Simulation summary

| Crystal | System | Theory | Remark | Transition-state energy referenced to the vapour-phase reactant [eV] |
|---|---|---|---|---|
| reaction Rh(EtCp)(cod)* → Rh(cyclo[C(CHCH3)CHCHCHCH])(cod)* + H* on Rh(111) precovered with 5.7 NH per nm² | 1.57 nm² cell, cod: 1,5-cyclooctadiene | rev-vdW-DF2 | this method missed its lab check on clean surfaces' barriers; any barrier to entering the layer is left out | 0.20 |
| reaction Mo(CH2CHCH2)Cp(CO)2* → Mo(CH2CCH2)Cp(CO)2* + H* on Mo(321) precovered with 10.8 NH per nm² | cell cross-section 1.67 nm^2 | rev-vdW-DF2 | this method missed its lab check on clean surfaces' barriers | 0.44 |
| the reaction (CH3)2NNH2* → N(CH3)2* + NH2* on Ru(0001) precovered with 1.3 cod per nm² | 1.59 nm² cell, cod: 1,5-cyclooctadiene | optB88-vdW//rev-vdW-DF2 | the same calculation in rev-vdW-DF2 missed its lab check on clean surfaces' barriers; any barrier to entering the layer is left out | -1.23 |